First-principles data

a monoclinic In5N2P3(010) slab (No. 8) (3.9 Å slab) was studied in r2SCAN+D4, where its E_vac − E_CBM equals 3.74 eV.

a tetragonal Sr2Sb(100) slab (No. 139) (4.9 Å slab) was studied in LDA, where its E_vac − E_CBM equals 2.32 eV.

Within r²SCAN, the (11-20) surface of MgBeSe2 (P3m1) (9.7 Å film) is found to have an E_vac − E_CBM of 2.45 eV.

Within mBEEF, a tetragonal SrTe2(100) slab (No. 140) (10.4 Å slab) is found to have an E_vac − E_CBM of 3.75 eV.

Within rVV10, a 2D sheet of monoclinic PtSnVSe6 (No. 8) (layer number N = 1) (remark: doubtful) is found to have an E_vac − E_CBM of 5.12 eV.

The (100) surface of AuAsO4 (I-4) (15.1 Å film) was studied in r2SCAN+D3(BJ), where its E_vac − E_CBM equals 6.21 eV.

Within HSE06, a rhombohedral Y2Se3(10-11) slab (No. 167) (8.8 Å slab) is found to have an E_vac − E_CBM of 4.20 eV.

A 2D sheet of monoclinic ScSbSe3 (No. 11) (layer number N = 1) was studied in HISS, where its E_vac − E_CBM equals 4.36 eV.

an orthorhombic GaB4As5(100) slab (No. 44) (3.5 Å slab) was studied in HSE06, where its E_vac − E_CBM equals 3.84 eV.

The (001) surface of NiTa2O6 (P42/mnm) (4.5 Å film) was studied in HSE06, where its E_vac − E_CBM equals 6.37 eV.

Within MS-B86bl, the (010) surface of MgHg2Te3 (Cc) (6.9 Å film) is found to have an E_vac − E_CBM of 3.65 eV.

Within r2SCAN+D4, a sheet of SbS2 (C2/m) (2 layers) is found to have an E_vac − E_CBM of 3.49 eV.

The (100) surface of Cs2HgClBr3 (Immm) (13.6 Å film) was studied in PBEsol, where its E_vac − E_CBM equals 4.22 eV.

Within HSE12, the (11-20) surface of In4P3As (R3m) (6.3 Å film) is found to have an E_vac − E_CBM of 4.28 eV.

A 2D sheet of monoclinic Hf3S2SeTe3 (No. 8) (layer number N = 1) was studied in r2SCAN+D3(BJ), where its E_vac − E_CBM equals 4.77 eV.

A (11-20)-oriented film of InCdPSe (thickness ≈ 8 Å, indices referred to the ordered cell) was studied in WC, where its E_vac − E_CBM equals 4.10 eV.

Within r2SCAN+D3(BJ), a tetragonal MgRbSb(100) slab (No. 129) (17.0 Å slab) is found to have an E_vac − E_CBM of 2.23 eV.

an orthorhombic AuKO2(100) slab (No. 63) (10.8 Å slab) was studied in r²SCAN, where its E_vac − E_CBM equals 2.77 eV.

Within TM, a wolframite-type NbGaO4(001) slab (12.4 Å slab) is found to have an E_vac − E_CBM of 3.99 eV.

Within HSE12, the (010) surface of Y2ScAlO6 (P21/c) (11.1 Å film) is found to have an E_vac − E_CBM of 1.92 eV.

A (10-11)-oriented film of PbLi2Na2Sb2 (thickness ≈ 8 Å, indices referred to the ordered cell, In substituted for the outermost Li) was studied in PBEsol, where its E_vac − E_CBM equals 3.67 eV.

Within HISS, an orthorhombic GaLiK2As2(110) slab (No. 64) (9.6 Å slab) is found to have an E_vac − E_CBM of 1.89 eV.

a tetragonal MgBa2S2I2(100) slab (No. 139) (5.0 Å slab) was studied in HISS, where its E_vac − E_CBM equals 2.28 eV.

a tetragonal AlNaI4(100) slab (No. 82) (17.8 Å slab) was studied in HISS+SOC, where its E_vac − E_CBM equals 2.29 eV.